Simulation summary

1. YTiPd6 (Pmm2, #25), with the lattice vectors of YTiAu6: r2SCAN meta-GGA mean distance to the nearest neighbour 2.830 Å, mean distance from the Pd site to its 12 nearest neighbours 2.963 Å
2. CsNpCuS3 (Cmcm, #63): HSE06 hybrid DFT largest spin moment on one atom 2.896 μB